DFT results

HSE06-D3(BJ)//r²SCAN+rVV10 with a CCSD(T) cluster correction gives the reaction SiHCl3(g) → SiCl3* + H* (dissociative adsorption) at two bonded surface atoms (bare Si and bare Si) on otherwise H-covered Si(110) (1.25 nm² cell) (remark: r2SCAN+rVV10 missed its lab check on barriers) an activation energy from the adsorbed state of 0.72 eV, a transition-state energy relative to the separated reactants of 0.27 eV, a reverse reaction barrier of 2.60 eV and an overall kinetic barrier (largest cumulative energy climb between any state and a later one) of 0.72 eV.
HSE06-D3(BJ)//r²SCAN+rVV10 gives the reaction Si-H* + SiMe3(NMe2) → Si-SiMe3* + HNMe2 (SiMe3(NMe2) = (dimethylamino)trimethylsilane) on α-cristobalite SiO2(101) with 4.9 Si-H per nm² (1.63 nm² cell) (remark: r2SCAN+rVV10 missed its lab check on barriers) an activation barrier from the adsorbed state of 1.88 eV and a transition-state energy relative to the separated reactants of 1.35 eV.
rev-vdW-DF2//r²SCAN+rVV10 gives the reaction N-H* + Ru(dmpd)2 → N-Ru(dmpd)* + Hdmpd (Ru(dmpd)2 = bis(2,4-dimethylpentadienyl)ruthenium) on β-Si$_3$N$_4$(0001) surface with OH and NH densities of 6.0 and 6.0 nm⁻², respectively (1.50 nm² of surface per supercell) (remark: r2SCAN+rVV10 missed its lab check on barriers; a higher saddle may lie on the way; the slab has a lower form) an activation barrier from the adsorbed state of 2.27 eV and a transition-state energy relative to the separated reactants of 1.51 eV.